- amorphous In-Zn-O with In:Zn = 1:3, O atom (bonded to 3 In and 1 Zn; 2.36 Å from the defect) at an O vacancy (charge +2; the missing O was bonded to 2 In and 1 Zn; nearest metals In at 2.4 Å, In at 2.4 Å, Zn at 2.7 Å, Zn at 3.0 Å and Zn at 3.4 Å): r²SCAN (remark: not checked against measurements; a learned potential made the glass; without the cell's charged background, about 0.2 eV higher per unit of positive charge; with the core hole its sign may differ) initial-state O 1s core-level binding energy shift relative to the O average in the defect-free film -0.10 eV, O 1s binding energy shift without final-state effects, relative to the same atom in the absence of the defect 0.26 eV
- V_O–F pair near the monoclinic HfO<sub>2</sub>(001)/amorphous SiO<sub>2</sub> heterointerface, in the amorphous SiO<sub>2</sub>, 6.2 Å away from interface 1: HISS (remark: one site in one model; the same calculation in HSE06 missed its lab check) ε(+1/-1) − E<sub>VBM</sub> (monoclinic HfO<sub>2</sub>) 5.16 eV
- free-standing θ-Al<sub>2</sub>O<sub>3</sub>(010) slab (C2/m) with 12 cation layers, indices in the a, b, c = 11.8, 2.9, 5.6 Å setting, adsorbate-free: r²SCAN+rVV10 (remark: not checked against measurements; the k-mesh can miss a band edge) χ (bulk CBM, two-surface average) 2.93 eV
- structurally distorted (100)-oriented cubic TaN with a bare surface, Cl atom (bonded to Ta) of intact adsorbed TaCl5, surface concentration Γ = 0.65 nm⁻²: r²SCAN on r²SCAN+rVV10 geometries (remark: the thin slab distorts; the surface is metastable, as it has a lower form; a charge-transfer final state, so the main line may lie higher) net Bader charge of the core-ionized chlorine atom, core-hole charge included 0.01 e, increase in the adsorbate's Bader electron population with the core hole (an overestimate of the charge transfer) 0.77
- the gas-phase abstraction Ir(EtCp)(CO)2 + OH → Ir(cyclo[C(CH2CH2)CHCHCHCH])(CO)2 + H2O: ωB97X-D3(BJ) molar activation entropy from infinitely separated reactants along the doublet reaction path at 1 bar and 298 K -147.9 J/(mol K), ZPE correction to the doublet barrier height measured from the isolated reactants -5.8 kJ mol⁻¹
- O at the Cu(111)/Mo(110) coincidence interface, 1.11 nm² of interface per solute atom, supercell with 10:8 surface cells, rotation angle 5.3°, in-plane strains in Mo of 0.3% and -1.7%: PBEsol (remark: the same calculation in r2SCAN missed its lab check; an idealized interface, with no sites tried inside the Mo; the conductor would break within itself first) change in Griffith work of interfacial separation per solute atom (Rice-Wang, negative if embrittling), solute on the copper fracture surface -0.34 eV
- ScBr<sub>3</sub>* + H* → ScBr<sub>2</sub>* + HBr* on Al/Sc-terminated Al<sub>3</sub>Sc(111) with 10.3 H/nm² precoverage, in-plane cell area 1.16 nm²: RPBE//rev-vdW-DF2 (remark: the layer rearranges into a higher form than its reference, and a lower one may exist; the path's real top is probably higher; only an estimate, as no saddle converged) ΔE‡ from the separately adsorbed reactants 2.10 eV
- amorphous In-Zn-O with In:Zn = 1:5, Zn atom (bonded to 4 O; 3.82 Å from the defect) at an O vacancy (charge 0; the missing O was bonded to 2 In and 2 Zn; nearest metals In at 1.2 Å, Zn at 2.0 Å, In at 2.5 Å, Zn at 2.7 Å and Zn at 3.6 Å): r²SCAN (remark: such values missed their lab check; a learned potential made the glass) C_Q(⁶⁷Zn) 12.6 MHz, EFG asymmetry parameter η 0.51
- amorphous In-Ga-O with In:Ga = 1:2, Ga atom (bonded to 6 O; 3.76 Å from the defect) at an O vacancy holding two H (charge 0; as two H on metals; the missing O was bonded to 2 In and 1 Ga; nearest metals Ga at 1.9 Å, Ga at 2.7 Å, In at 2.9 Å, Ga at 3.2 Å and In at 3.3 Å): r²SCAN (remark: not checked against measurements; a learned potential made the glass; with the core hole its sign may differ) initial-state Ga 1s core-level binding energy shift relative to the Ga average in the defect-free film -0.31 eV, Ga 1s binding energy shift without final-state effects, relative to the same atom in the absence of the defect -0.18 eV
- m-zirconium oxide, Tc replacing Zr (Tc<sub>Zr</sub>), q = +2, S = 1/2, approximately C1 symmetry: PBEsol on HSE06 geometries N↑ − N↓ summed over all O atoms 0.27 electrons, N↑ − N↓ summed over all Tc atoms 0.70 electrons, N↑ − N↓ summed over all Zr atoms 0.03 electrons
- β-Si3N4(0001) with 6.0 OH and 6.0 NH per nm², ordered monolayer of the silanetriol C11H27NO3Si (O-H* + R-Si(OH)3 → O-Si(OH)2R* + H2O, R = 11-aminoundecyl), 2 molecules per nm², 1 per cell: rev-vdW-DF2 (remark: this kind of calculation missed its lab check; the silanes aren't cross-linked) film thickness from the topmost atom of the uncoated substrate to the topmost atom of the monolayer, ignoring hydrogen 7.2 Å
- amorphous indium gallium zinc oxide with an atomic ratio of In:Ga:Zn = 4:1:1, O atom (bonded to 3 In and 1 Zn; 2.67 Å from the defect) at an O vacancy (charge +2; the missing O was bonded to 4 In; nearest metals In at 2.2 Å, In at 2.5 Å, In at 2.5 Å, In at 2.6 Å and In at 3.1 Å): LAK on r²SCAN geometries (remark: such values missed their lab check; a learned potential made the glass) C_Q(¹⁷O) -1.94 MHz
- TS1 structure for attack of H<sub>3</sub>PO<sub>4</sub> on GaCl<sub>2</sub>(H<sub>2</sub>O)-NHGa(OH)<sub>2</sub>(H<sub>2</sub>O) (a molecular model of GaN) leading to Ga–N cleavage in water, 3 further explicit waters, etchant at 1 mol/L, a path on which the metal first binds the new group; at this point: Ga-O forms: B3LYP-D4/C-PCM Ga-N bond distance (bond to the leaving group) 1.959 Å, imaginary frequency magnitude 70 1/cm, d(Ga–O) of the forming bond 2.576 Å, angle of the bond being formed to the leaving-group bond 77 °
- zirconium disilicide (Cmcm), interstitial Co diffusion, lattice parameters ordered b > a > c: r²SCAN Bader charge on Co at the saddle point -0.61 e, magnetic moment of Co at the transition state 0.95 μB, defect relaxation volume in the saddle-point configuration 11.7 Å^3, shortest Co–Si separation in the transition-state geometry 2.18 Å, shortest Co–Zr separation in the transition-state geometry 2.72 Å
- interfacial diffusion of H at the Mo(110)/TaN(0001) coincidence interface with Ta-terminated WC-type TaN, 15:14 coincidence cell, rotation angle 0.4°, TaN strained by 1.4% and -0.7%: RPBE (remark: the same calculation in r2SCAN missed its lab check; an idealized interface) ΔE<sub>seg</sub> (reference: most stable solute site in bulk Mo, negative = segregation favored) -0.76 eV
- dinickel silicide (Pnma), Ca replacing Ni (Ca<sub>Ni</sub>), lowest-energy inequivalent site: r²SCAN Bader charge on Ca 1.16 e, μ(Ca) 0 μB, relaxation volume ΔV<sub>rel</sub> 16.4 Å^3, closest Ca-Si contact 2.63 Å, closest Ca-Ni contact 2.64 Å